Compound & Space group & Theory & Result \\
\hline
CsBi2ClF6 & Imm2 & r2SCAN+rVV10 & volume 18.5 Å³/atom \\
intermetallic BaAuBi & P63/mmc & r2SCAN+rVV10 & frequency of ²⁰⁹Bi's highest NQR line 107.6 MHz \\
behierite (tantalum borate) & - & HSE06 hybrid DFT & net magnetic moment 0.00 μB/atom \\
NaCaI3 & R3c & r2SCAN+rVV10 & volume 38.2 Å³/atom \\
Be(OH)2 & P-3m1 & HSE06 hybrid DFT & computed least direct gap 6.71 eV \\
CsSn2I4Br & I4/mcm & r2SCAN+rVV10 & volume 38.6 Å³/atom \\
GaRhO3 (gallium rhodium oxide) & R3m & r2SCAN meta-GGA & volume 10.4 Å³/atom \\
ordered SrAlSn0.5Si0.5 & Imm2 & r2SCAN meta-GGA & formation energy -0.47 eV/atom \\